Computed values

Calculations on ZnHf4C2N (#166) with DFT-r2SCAN yield an absorptive part of the interband relative permittivity at 0.5 eV of 27, an absorptive part of the interband relative permittivity at 0.75 eV of 42, an absorptive part of the interband relative permittivity at 1 eV of 23, an absorptive part of the interband relative permittivity at 1.25 eV of 20, an absorptive part of the interband relative permittivity at 1.5 eV of 19 and an absorptive part of the interband relative permittivity at 2 eV of 16. With DFT-r2SCAN, we obtain for Ga2MgSc (#123) an absorptive part of the interband relative permittivity at 3 eV of 12 and an absorptive part of the interband relative permittivity at 5 eV of 11.